1. La4Pt4BiSb3 [P-43m]: PBEsol0 (remark: doubtful: it includes the strain energy of another functional's geometry) mixing energy relative to LaPtBi and LaPtSb in the F-43m structure 1.091 meV per atom
2. Zr2TiN3 [Immm]: WC average DOS within approximately ±0.4 eV of the Fermi level 0.387 states/eV per atom